| compound | symmetry | case | theory | cleavage energy [J/m2] |
|---|---|---|---|---|
| MgCdI4 | P2/m | sheet, 2 layers | r2SCAN+D3(BJ) | 0.19 |
| InGaSe2 | C2/m | two-dimensional crystal, 1-layer-thick film | r2SCAN+D3(BJ) | 0.25 |
| UB2O6 | C2/c | two-dimensional crystal, 1-layer-thick film | MACE-MPA-0+D3(BJ) (machine-learned potential) | 0.37 |
| Mn2GeBr6 | C2/m | two-dimensional crystal, 2 ML | r2SCAN+rVV10 | 0.21 |
| SiSb2Te4 | R-3m | two-dimensional crystal, 1-layer-thick film | r2SCAN+rVV10 | 0.32 |
| MgWO4 | C2/c | two-dimensional crystal, 2 ML | HSE06+D3 | 0.32 |
| AgP2BiSe6 | R-3 | two-dimensional crystal, 1-layer-thick film | rev-vdW-DF2 | 0.28 |
| In2Ga2S3Se | Cm | two-dimensional crystal, 1-layer-thick film | HSE06+D3 | 0.19 |
| HfZrS2Te2 | C2/m | two-dimensional crystal, 1-layer-thick film | r2SCAN+D3(BJ) | 0.31 |
| AgHS | Aem2 | two-dimensional crystal, 2 ML | PET-OMAD-S+D3(BJ) (machine-learned potential) | 0.48 |
| Bi2O2ClBr | P4mm | two-dimensional crystal, 2 ML | r2SCAN+D3(BJ) | 0.37 |
| Pb2HgO2Cl2 | C2/m | two-dimensional crystal, 1-layer-thick film | r2SCAN+rVV10 | 0.45 |